First-principles data

| formula | system | method | remark | static dielectric constant perpendicular to c at fixed strain | static dielectric constant along c at fixed strain |
|---|---|---|---|---|---|
| In-substituted wurtzite Al₀.₆₇Sc₀.₃₃N (8.33% cation-site substitution) | fully relaxed Al₂₈Sc₁₆In₄N₄₈ supercell, one special quasi-random structure | HSE06 | - | 9.49 | 12.76 |
| wurtzite GaN with Zn on 8.33% of the cation sites and Ta on 4.17% of the cation sites | stress-free, one quasi-random Ga42Zn4Ta2N48 cell | r2SCAN | not checked against measurements | 10.14 | 11.27 |